DFT results

When Ba2Sc2O5 [#46] is calculated with HSE06 hybrid DFT, the calculated band gap is 4.21 eV.
When TbCoSi3 [I4mm] is calculated with r2SCAN meta-GGA, the mass density is 6.48 g/cc, the energy relative to competing phases is -6 meV/atom and the density of states at the Fermi energy is 0.29 per eV per atom.
We ran r2SCAN+rVV10 on Tl2Nb4O11 [#5] (species: H2O) and found that its energy release (−ΔE) on reactive uptake of H2O is 0.71 eV per molecule and its first-step gravimetric H2O capacity is 0.00 %.
We ran r2SCAN meta-GGA on N_{i} in Sc6Ni2Pd5Al16 [#139] and found that its binding energy of a single interstitial N atom is 4.55 eV, its relaxation volume of one N interstitial is -3.9 Å³ and its total magnetic moment of the cell with one extra N atom relative to the pristine cell is -3.94 Bohr magnetons.
When CsRbY2Ti3O10 [#2] is calculated with r2SCAN meta-GGA, the average volume per atom is 13.8 Å³/atom.
When the (001) surface of TlTaF8 [C2/m] is calculated with r2SCAN+rVV10, the E_vac − E_VBM (semilocal DFT) is 10.54 eV and the EA (semi-local DFT) is 7.39 eV.
We ran HSE06 hybrid DFT on Cs2NaY4CuTa8O28 [C2] and found that its calculated direct gap E_g^dir is 3.66 eV and its mass density is 6.70 g/cc.
When Ag_{i} in Li8Cd4InSn2SbTe16 [#6] is calculated with r2SCAN meta-GGA (remark: with one Li atom pushed out of its site, may include the filling of a band), the binding energy of a single interstitial Ag atom is 0.08 eV.
When Mg2Fe3Ni9P7 [#174] is calculated with r2SCAN meta-GGA, the bulk modulus B is 148 GPa.
We ran r2SCAN+rVV10 on PtTlPb [#127] and found that its bulk modulus B is 85 GPa.
When wurtzite SiC is calculated with r2SCAN meta-GGA, the ion-clamped dielectric constant (r²SCAN) is 6.59. Measurements on it find an electronic permittivity of 6.51 (2H, in the basal plane).
We ran r2SCAN+rVV10 on ScZr5ZnSb [#5] and found that its shear elastic modulus is 40 GPa and its elastic modulus is 105 GPa.
We ran r2SCAN+U on Y2HgMn4Te4O24 [P1] and found that its bulk modulus B is 122 GPa.
When InTaN2 [P4/nmm] is calculated with r2SCAN meta-GGA, the mass density is 8.80 g/cc, the energy relative to competing phases is 347 meV/atom, the E_coh is 5.50 eV/atom and the density of states at the Fermi energy is 0.25 per eV per atom.
When AlRhBr2Cl4 [#15] is calculated with r2SCAN+rVV10, the mass density is 3.82 g/cc, the energy relative to competing phases is 6 meV/atom and the E_coh is 3.49 eV/atom.
We ran HSE06 hybrid DFT on LaGa3Te6 [C2/c] and found that its calculated band gap is 0.85 eV.
When the V2W(11-20) surface [#164] is calculated with r2SCAN meta-GGA, the work function φ is 4.81 eV.
We ran r2SCAN, averaged at 300 K, over all directions on YAgScGaO5 [#157] and found that its average effective mass of holes is 3.39 mₑ.
When Sn2(AsO4)(PO4)(OH)2·2H2O [P1] is calculated with r2SCAN meta-GGA, the self-trapped hole level depth is 2.49 eV, the self-trapping energy E_ST of a hole is 1.00 eV and the energy level above the VBM of a hole self-trapped on O is 2.49 eV.
We ran r2SCAN+U on TlBa4Mo5O20 [#88] and found that its shear elastic modulus is 21 GPa and its elastic modulus is 56 GPa.
When ZnSc3GaAl2O10 [#10] is calculated with r2SCAN meta-GGA, the average volume per atom is 10.7 Å³/atom.
We ran r2SCAN meta-GGA on ordered Mg2Ta0.75Nb0.25N3 [#1] and found that its shear elastic modulus is 142 GPa and its elastic modulus is 337 GPa.
When the LiScO2(0001) surface [#166] (same orientation, cut at a different position) is calculated with r2SCAN meta-GGA (remark: may be polar), the E_surf is 2.85 J m⁻².
We ran r2SCAN meta-GGA on HfTaNbC3 [C2/m] and found that its average volume per atom is 11.6 Å³/atom.
We ran r2SCAN meta-GGA on BeAl2GeO6 [#62] and found that its total magnetic moment per atom is 0.00 Bohr magnetons per atom.
We ran HSE06 hybrid DFT on SrBON [#14] and found that its calculated band gap is 4.77 eV.
We ran r2SCAN meta-GGA on the TiMoB3(111) surface [#63] and found that its E_surf is 2.91 J m⁻².
When Pt5SiSb [#123] is calculated with r2SCAN meta-GGA, the mass density is 16.55 g/cc, the E_coh is 5.53 eV/atom and the density of states at the Fermi energy is 0.43 per eV per atom.
We ran band alignment in G0W0 (on r2SCAN's bands) on the Ga2P2HCl(010) surface [#31] and found that its quasiparticle ionisation energy (IE) from G_0W_0 is 7.44 eV and its G0W0 electron affinity of the most stable surface is 4.22 eV.
We ran DFT (PBEsol) on MgSeO3·3H2O [P213] and found that its mass density is 2.46 g/cc and its energy relative to competing phases is 62 meV/atom.
When NaSr2GdSn12O16 [#6] is calculated with HSE06 hybrid DFT, the calculated band gap is 2.34 eV.
When the CdIn4P4S(11-20) surface [#160] is calculated with r2SCAN+rVV10, the E_surf is 0.80 J m⁻².